Calculated properties

Calculations on a (100)-oriented surface of Te5Se in No. 3 (11.6 Å thin film) with PBE yield a conduction band minimum below the vacuum level of 4.65 eV.
With LDA, we obtain for a (010)-oriented surface of TiNb2CN2 in No. 44 (8.7 Å thin film) a work function of 3.41 eV.
Calculations on SnGeSTe in No. 160 with PBEsol yield a calculated E_g (direct) of 0.180 eV.
Calculations on neutral V_C (next to 3 Nb and 3 Zr) in Zr3NbC4 in No. 166 (32-atom host supercell, chemical potentials taken from the elemental phases) with r2SCAN+rVV10 (remark: doubtful: it includes the strain energy of another functional's geometry) yield a defect formation enthalpy ΔH_f of 1.33 eV.
Calculations on GeSn2N4 in P21/m with PBEsol yield a unit-cell edge length a of 8.521 Å, a lattice parameter b of 3.309 Å, a c lattice constant of 8.605 Å, a theoretical density of 5.730 g/cm³, a mean nearest-neighbor separation of 1.923 Å and a conventional-cell β of 119.0 deg.
Calculations on HgZnSe2 in No. 156 with PBE (remark: doubtful) yield a second-order elastic constant C44 of 15.95 GPa, a Poisson's ratio (Voigt–Reuss–Hill average) of 0.339, a polycrystalline P-wave velocity of 3.304 km s⁻¹, an aggregate shear-wave velocity V_S of 1.632 km s⁻¹ and a Debye temperature Θ_D from the average sound velocity of 181.8 K.
With PBEsol, we obtain for Pt substituting for Co (next to 6 Co, 3 Mo and 3 W) in WMo3Co4 in P-6m2 (6.25% Pt) a spin polarization near the Fermi level of -12.33 %.
With SevenNet-0 (machine-learned potential), we obtain for HfSnO4 in No. 115 a cell volume per atom of 11.7 Å^3/atom.
Calculations on Ga3AlP3Sb in Pmm2 with PW91 yield a ΔH_f of -0.38 eV per atom.
With PBEsol, we obtain for CsPbBrCl2 in No. 31 a cell volume per atom of 33.9 Å^3/atom.
With vdW-DF-C09, we obtain for α-nickel(II) sulfide (remark: doubtful) an average band velocity magnitude at E_F of 3.433 10⁵ m/s.
Calculations on Ba4SnPbO8 in Cmmm with r2SCAN yield a theoretical density of 6.949 g/cm³, a mean nearest-neighbor separation of 2.238 Å, a unit-cell edge length a of 6.009 Å, a lattice parameter b of 13.28 Å, a c lattice constant of 6.008 Å and a Pb–neighbour distance averaged over the 6 closest atoms of 2.169 Å.
Calculations on the (110) surface of Al2MnCu in P4/mmm (4.0 Å film) with LDA yield a density of states within about 0.2 eV of the Fermi energy of 0.570 states/eV per atom, a spin polarization near the Fermi level of -42.81 % and a highest spin magnetic moment among all atomic sites of 3.389 μ_B.
With PBEsol, we obtain for a (0001)-oriented surface of Mg2Pt3O8 in No. 166 (9.7 Å thin film) a valence band maximum below the vacuum level of 7.06 eV.
Calculations on Ta4As3P in No. 5 with HSE06+D3(BJ)-ATM (remark: doubtful: it includes the strain energy of another functional's geometry) yield a ΔH_mix relative to TaAs (I41md) and TaP (I41md) of 11.77 meV atom⁻¹.
With PBEsol, we obtain for AuIn2 in Fm-3m a density of states within about 0.2 eV of the Fermi energy of 0.345 states/eV per atom and an average band velocity magnitude at E_F of 11.48 10⁵ m/s.